DFT results

We ran harmonic transition-state theory on rev-vdW-DF2 on the reaction Mo(PhEt)2* → Mo(cyclo[C(CHCH3)CHCHCHCHCH])(PhEt)* + H* on Mo(321) precovered with 7.8 O per nm² (1.67 nm² cell, PhEt: ethylbenzene) (remark: this method missed its lab check on clean surfaces' barriers; a pose with a barely broken bond is lower; an adsorbate's ring lies on the surface, and has nearly left its metal; an adsorbed state may be short-lived; may be too fast, as any rise to the separated fragments isn't counted) and found that its log10 of the forward rate constant in s⁻¹ (200 °C) is 7.9, its log10 of the forward rate constant in s⁻¹ (300 °C) is 8.7 and its log10 of the forward rate constant in s⁻¹ (400 °C) is 9.2.

When the conversion of adsorbed CH₃OH to adsorbed CH₂OH plus adsorbed hydrogen on Ru(0001) covered beforehand by 1.3 COD per nm² (1.59 nm² cell, cod: 1,5-cyclooctadiene) is calculated with harmonic transition-state theory on rev-vdW-DF2 (remark: this method missed its lab check on clean surfaces' barriers), the log10 of the forward rate constant in s⁻¹ (200 °C) is 5.6, the log10 of the forward rate constant in s⁻¹ (300 °C) is 6.7, the log10 of the forward rate constant in s⁻¹ (400 °C) is 7.5 and the log10 of the backward rate constant in s⁻¹ (300 °C, per site at unit coverages) is 4.2.

When the reaction Rh(acac)(cod)* → Rh(CH3C(O)CHC(CH2)O)(cod)* + H* on Rh(211) precovered with 4.5 Si per nm² (1.78 nm² cell, acac: acetylacetonate, cod: 1,5-cyclooctadiene) is calculated with harmonic transition-state theory on optB88-vdW//rev-vdW-DF2 (remark: the same calculation in rev-vdW-DF2 missed its lab check on clean surfaces' barriers; may be too fast, as any rise to the separated fragments isn't counted), the log10 of the forward rate constant in s⁻¹ (200 °C) is 6.6, the log10 of the forward rate constant in s⁻¹ (300 °C) is 7.7, the log10 of the forward rate constant in s⁻¹ (400 °C) is 8.5 and the log10 of the reaction probability per collision from the gas (300 °C) is 0.0.

When dissociation of adsorbed Zr(C₂H₅)I₃ into adsorbed ZrI₃ and C₂H₅ on the Al-terminated (110) surface of D0₂₃ ZrAl₃ is calculated with harmonic transition-state theory on rev-vdW-DF2 (remark: this method missed its lab check on barriers), the log10 of the forward rate constant in s⁻¹ (200 °C) is 6.7, the log10 of the forward rate constant in s⁻¹ (300 °C) is 7.9, the log10 of the forward rate constant in s⁻¹ (400 °C) is 8.7 and the log10 of the backward rate constant in s⁻¹ (300 °C, per site at unit coverages) is 8.6.

When the reaction CH3CH2I* → CH2CH2I* + H* on Ir(111) precovered with 1.9 (MeCp) per nm² (1.61 nm² cell) is calculated with harmonic transition-state theory on optB88-vdW//rev-vdW-DF2 (remark: the same calculation in rev-vdW-DF2 missed its lab check on clean surfaces' barriers; further bonds break past the saddle), the log10 of the forward rate constant in s⁻¹ (200 °C) is 8.7, the log10 of the forward rate constant in s⁻¹ (300 °C) is 9.4, the log10 of the forward rate constant in s⁻¹ (400 °C) is 9.9 and the log10 of the backward rate constant in s⁻¹ (300 °C, per site at unit coverages) is 9.8.

We ran harmonic transition-state theory on r²SCAN+rVV10//rev-vdW-DF2 on the reaction PFO* → PO* + F* on Pt(111) (remark: the same calculation in rev-vdW-DF2 missed its lab check on barriers) and found that its log10 of the forward rate constant in s⁻¹ (200 °C) is 0.4, its log10 of the forward rate constant in s⁻¹ (300 °C) is 2.7, its log10 of the forward rate constant in s⁻¹ (400 °C) is 4.3 and its log10 of the backward rate constant in s⁻¹ (300 °C, per site at unit coverages) is 9.5.

When the reaction Al(CH3)(Cp)* → Al(Cp)* + CH3* on Al-terminated NiAl(100) is calculated with harmonic transition-state theory on RPBE//rev-vdW-DF2 (remark: an adsorbate's ring lies on the surface, and has nearly left its metal; the saddle is mainly another motion than the bond's breaking), the log10 of the forward rate constant in s⁻¹ (200 °C) is 3.1, the log10 of the forward rate constant in s⁻¹ (300 °C) is 4.6, the log10 of the forward rate constant in s⁻¹ (400 °C) is 5.7 and the log10 of the backward rate constant in s⁻¹ (300 °C, per site at unit coverages) is 2.8.

When the reaction RuCp2* → Ru(cyclo[CCHCHCHCH])(Cp)* + H* on Al-terminated RuAl(100) precovered with 3.1 CH3CH(CH2)CH3 per nm² (A = 1.61 nm²) is calculated with harmonic transition-state theory on rev-vdW-DF2 (remark: this method missed its lab check on clean surfaces' barriers; the saddle has no imaginary mode on a rigid slab; may be too fast, as any rise to the separated fragments isn't counted), the log10 of the forward rate constant in s⁻¹ (200 °C) is -0.3, the log10 of the forward rate constant in s⁻¹ (300 °C) is 1.9, the log10 of the forward rate constant in s⁻¹ (400 °C) is 3.4 and the log10 of the reaction probability per collision from the gas (300 °C, if the layer doesn't block it) is -9.8.

We ran harmonic transition-state theory on optB88-vdW//rev-vdW-DF2 on the reaction Hf(CH3)(NH2)Cp2* → Hf(CH3)Cp2* + NH2* on Hf/N-terminated HfN(100) (remark: the same calculation in rev-vdW-DF2 missed its lab check on barriers) and found that its log10 of the forward rate constant in s⁻¹ (200 °C) is 4.8, its log10 of the forward rate constant in s⁻¹ (300 °C) is 6.3, its log10 of the forward rate constant in s⁻¹ (400 °C) is 7.4 and its log10 of the backward rate constant in s⁻¹ (300 °C, per site at unit coverages) is 10.7.

We ran harmonic transition-state theory on rev-vdW-DF2 on Si₃H₈* → SiH₃SiH₂SiH₂* + H* on the Si-terminated CoSi₂(111) surface with 6.3 CH₂CHCH₂/nm² preadsorbed (A = 1.12 nm²) (remark: this method missed its lab check on clean surfaces' barriers; the surface itself rearranges; the barrier may be too high, as the path starts above the reactants' lowest state; the layer rearranges into a higher form than its reference, and a lower one may exist; the search may have missed a lower arrangement of the layer; a lower path may have been missed; only an estimate, as no saddle converged) and found that its log10 of the forward rate constant in s⁻¹ (200 °C) is -4.3, its log10 of the forward rate constant in s⁻¹ (300 °C) is -1.6 and its log10 of the forward rate constant in s⁻¹ (400 °C) is 0.3.

We ran harmonic transition-state theory on RPBE//rev-vdW-DF2 on the reaction CF2C(O)CHC(CF3)O* → CF3C(O)CHC(CF)O* + F* on Al/Cu-terminated η2-CuAl(001) (axes b < c < a) (remark: no saddle, as the path falls straight to the products) and found that its log10 of the forward rate constant in s⁻¹ (200 °C) is 11.5, its log10 of the forward rate constant in s⁻¹ (300 °C) is 11.7, its log10 of the forward rate constant in s⁻¹ (400 °C) is 11.9 and its log10 of the backward rate constant in s⁻¹ (300 °C, per site at unit coverages) is -4.0.

We ran harmonic transition-state theory on rev-vdW-DF2 on H loss from SiH₄* to give SiH₃* and H* on the Si-terminated (101̄2) facet of TaSi₂ already carrying 9.2 Cl adatoms per nm² (A = 1.53 nm²) (remark: this method missed its lab check on clean surfaces' barriers; the surface itself rearranges; an adsorbed state may be short-lived; the layer has a lower arrangement that the search missed; the layer rearranges into a higher form than its reference, and a lower one may exist; may include a further rebuilding of the surface; the layer is metastable) and found that its log10 of the forward rate constant in s⁻¹ (200 °C) is 0.1, its log10 of the forward rate constant in s⁻¹ (300 °C) is 1.8 and its log10 of the forward rate constant in s⁻¹ (400 °C) is 2.9.